| formula | space group | measured | theory | density [g/cm³] | energy above competing phases [meV/atom] | cohesive energy [eV/atom] | states at Fermi level [per eV per atom] |
|---|---|---|---|---|---|---|---|
| CuZn2 | Cmcm | CuZn2 (danbaite, cubic): density 7.36 g/cm³ (calculated from cell, X-ray) | r²SCAN+rVV10 | 8.45 | 26 | 2.59 | 0.23 |